Simulation summary

1. HfZrC (C2/m): r2SCAN 400–700 nm absorption cross section per volume of a sphere in water in the small-particle limit 15 μm²/μm³, 700–1350 nm absorption cross section per volume of a sphere in water in the small-particle limit 8.8 μm²/μm³
2. Cs3CaZn2F9 (P-3m1): r2SCAN valence-band hole effective mass within the ab plane 4.0 m0, hole effective mass along the c axis 5.1 m0
3. CaYbBr4 (Cmmm): r2SCAN+rVV10 convex hull distance ΔE_hull 18 meV/atom, cohesive energy (E_coh) 3.95 eV per atom, ρ 4.48 g/cm^3, ΔE_f with SOC -2.197 eV per atom
4. C10H14Cl6N4Sn (P-1): r2SCAN+rVV10 electron effective mass m* 1.70 m0
5. LaAu2Ga3 (C2/m): r2SCAN bare Drude plasma energy 3.95 eV, minimum unscreened plasma energy over polarizations 3.12 eV, lowest plasmon energy ħω_pl 12.99 eV, −ε_1/ε_2 at 633 nm 0.24, solar absorptance α_s (opaque) 38 %, VLT (10 nm film) 24 %
6. LaAgGa2 (Cmcm): r2SCAN reflectance at 450 nm 54 %, reflectance at 550 nm 59 %, reflectance at 633 nm 58 %, reflectance at 650 nm 58 %
7. Mn2VO6 (P4_2/mnm): r2SCAN+U N_v at room temperature 8.2e+20 per cm³, separation of the two highest valence bands in the VBM spin channel 0.00 eV, magnitude of the VBM offset between spin channels 0.58 eV
8. LaNiIr (C2/m): r2SCAN nearest-neighbour bond length d(Ni–Ir) 2.50 Å, nearest-neighbour bond length d(La–Ni) 2.62 Å
9. Mg5PdAu2 (Pbam): r2SCAN cell volume per atom 17.9 Å3/atom
10. Na2U2HfS6 (C2/m): r2SCAN U 6d projected DOS at the Fermi level (states/eV per U atom) 0.027, U 5f projected DOS at the Fermi level (states/eV per U atom) 0.30, Hf 5d projected DOS at the Fermi level (states/eV per Hf atom) 0.030, S 3p projected DOS at the Fermi level (states/eV per S atom) 0.014
11. Y6NiZn5 (Cmmm): r2SCAN maximum ρλ over the transport axes 19.9 ×10⁻¹⁶ Ω m²
12. RbCr2HfO8 (C2/m): r2SCAN Curie transition temperature 134 K, mean-field transition temperature T_MF 216 K, Curie–Weiss temperature 216 K, magnon bandwidth 341 meV